{"formula": "removal of one neutral hydrogen atom from gaseous Si₂H₅Cl⁻ to leave SiH₃SiHCl⁻", "case": "parent molecule: chlorodisilane", "xc": "ωB97M-V//ωB97X-D3(BJ)", "remark": "not checked against measurements", "energy of dissociation at 0 K [eV]": 1.69}
{"formula": "Ru(PhEt)(chd) adsorbed on Ru(10-15)", "case": "PhEt: ethylbenzene, chd: 1,3-cyclohexadiene", "xc": "RPBE//rev-vdW-DF2", "remark": "the same calculation in rev-vdW-DF2 missed its lab check on binding energies; a bond is so stretched that an adsorbate may be little more than its pieces; some starts fell apart, so it may be short-lived", "ΔG_ads (harmonic approximation, 200 °C, 10 Pa) [eV]": -1.04, "ΔG_ads (harmonic approximation, 300 °C, 10 Pa) [eV]": -0.74, "ΔG_ads (harmonic approximation, 400 °C, 10 Pa) [eV]": -0.43}
{"formula": "melt-quenched amorphous InGaZnO₄ (quench rate 3 K/ps)", "case": "Ga atom (neighbours O at 1.78, 1.80 and 1.82 Å; nearest metal Ga at 2.55 Å; 1.87 Å from the defect) at an O vacancy (charge +1; the missing O was bonded to 3 Ga; nearest metals Ga at 1.9 Å, Ga at 1.9 Å, Ga at 2.2 Å, Ga at 2.9 Å and Zn at 3.4 Å)", "xc": "LAK on r2SCAN geometries", "remark": "not checked against measurements; a learned potential made the glass; the isotropic part lacks core polarization; this form is never the stable one in HSE06", "isotropic average Tr(A)/3 of the ⁶⁹Ga hyperfine tensor [MHz]": 198, "smallest-magnitude ⁶⁹Ga A-tensor principal value [MHz]": 140, "intermediate-magnitude principal component of the gallium-69 hyperfine interaction [MHz]": 150, "largest-magnitude principal value of the ⁶⁹Ga hyperfine tensor [MHz]": 305}
{"formula": "NiSi", "sg": "Pnma", "case": "Mo on Ni's site", "xc": "optB86b-vdW on r2SCAN geometries", "remark": "not checked against measurements", "E_sol(Mo), μ_Mo = E_bulk(Mo), μ_Ni = E_bulk(Ni) [eV]": 1.45}